First-principles data

Task: estimate the MACE-MPA-0 (machine-learned potential) result for AlBN2 (space group R3m).
Answer: lowest zone-center optical phonon frequency (negative if imaginary) 295.9 cm^-1